DFT results

the aqueous equilibrium [Pt(OH)4(H2O)2] + C3H4N2 ⇌ [Pt(C3H4N2)(OH)4(H2O)] + H2O, ligand, in any protonation state: imidazole by LC-ωPBE-D3(BJ)/SMD//B3LYP-D4 with no outer waters (remark: not checked against measurements, and ωB97M-V/SMD's mean absolute error on binding constants is 9.3 log units) → log_10 K (25 °C) 13.2
ligand exchange between [WO2(C2HO4)(C2O4)(H2O)]⁻ and C2H2O4 yielding [WO(C2HO4)(C2O4)2(H2O)]⁻ and H2O in aqueous solution, ligand, in any protonation state: oxalate by r2SCAN-D4/SMD//B3LYP-D4 with no outer waters (remark: not checked against measurements, and ωB97M-V/SMD's mean absolute error on binding constants is 9.3 log units) → log_10 K (25 °C) -2.4